Computed values

r²SCAN+rVV10 gives Sr2SnGeTe4 in P2/m an effective mass of electrons along the crystallographic b axis of 0.19 m_e, a conduction-band effective mass along a of 0.23 m_e and a me* (⊥ ab) of 1.4 m_e.
r²SCAN+rVV10 predicts that rhombohedral La4Ir2Se in R-3m, No. 166 has an elastic modulus c11 of 97.8 GPa, an elastic modulus c12 of 35.1 GPa, an elastic modulus c13 of 27.4 GPa, an elastic modulus c33 of 51.6 GPa, an elastic modulus c44 of 18.4 GPa and an elastic modulus c14 of 8.3 GPa.
HSE gives monoclinic CoRh2Se4 in C2/m, No. 12 a computed electronic band gap of 0.45 eV.
r²SCAN predicts that orthorhombic Sr3GaAlGe2 in Imm2, No. 44 has a bulk elastic modulus of 45 GPa.
r²SCAN gives monoclinic Ca2RuSn2 in C2/m, No. 12 a mean interband ε″ (800–2500 nm) of 22.
r²SCAN+rVV10 predicts that PuBr2Cl5 in C2/m has a mean net atomic charge of Pu from Bader analysis of 2.23 e, a mean net atomic charge of Br from Bader analysis of 0.02 e and a mean net atomic charge of Cl from Bader analysis of -0.46 e.
r²SCAN predicts that Ni2In-type SrH2 has a density of states effective mass for electrons of 1.1 m_e, an effective density of states for electrons at T = 300 K of 3e+19 cm⁻³, a ΔE to next CB of 0.00 eV, an effective mass of a hole (m*h) of 0.35 m_e, a density of states effective mass of holes of 0.62 m_e and a Nv at 300 K of 1.2e+19 cm⁻³.
r²SCAN+rVV10 predicts that monoclinic Rb3NpCl7 in Cm, No. 8 has a splitting between the top valence band and the next same-spin band of 0.05 eV and a splitting between the highest spin-up and highest spin-down valence states of 0.19 eV.